First-principles data

LDA gives the (010) surface plane of Co-Cu-Al compound Co5CuAl6 in No. 65 (slab thickness = 18.2 Å) a N(E) within ~0.2 eV of E_F of 0.583 states/eV per atom and a maximum atom-resolved spin moment of 0.001 μ_B.